DFT results

| crystal | symmetry | case | theory | substitutional energy [eV] |
|---|---|---|---|---|
| Ti3Co2Pd2As4 | Pm | Au substituting for Pd (10-fold site), 1 in 6 | r2SCAN meta-GGA | 0.93 |